First-principles data

## Y on Al's site in a stack of amorphous Al<sub>2</sub>O<sub>3</sub> between Mo(110) electrodes, 2.7 Å from the electrode's outer plane at interface 1, at a site bonded to 4 O, 8.9×10¹³ per cm²
PBEsol results
remark: one site in one model
defect-to-electrode electron transfer (Bader charge analysis): -0.21
Bader charge on Y: 2.08 e

## substitutional La_Hf in a W(110)/m-HfO<sub>2</sub>(010)/W(110) stack with 5.6 excess O atoms per nm², 2.7 Å from the electrode's outer plane at interface 1, at a site bonded to 6 O, 9.4×10¹³ per cm²
LAK results
remark: one site in one model
defect-to-electrode electron transfer (Bader charge analysis): -0.39
Bader charge on La: 2.05 e

## Ti_Zr in an MIM capacitor (orthorhombic Hf<sub>0.5</sub>Zr<sub>0.5</sub>O<sub>2</sub> insulator, TiN(111) electrodes), 2.8 Å from the electrode's outer plane at interface 1, at a site bonded to 6 O, 6.3×10¹³ per cm²
PBEsol results
remark: one site in one model; includes another atom's leaving its site
defect-to-electrode electron transfer (Bader charge analysis): -0.15
Bader charge on Ti: 1.77 e

## Ti_Hf in a stack of (010)-oriented m-HfO<sub>2</sub> between (001)-oriented TiN electrodes with an O excess of 7.5 nm⁻², 2.9 Å from the electrode's outer plane at interface 1, at a site bonded to 7 O, 9.4×10¹³ per cm²
HSE06 results
remark: one site in one model
defect-to-electrode electron transfer (Bader charge analysis): 0.00
Bader charge on Ti: 2.40 e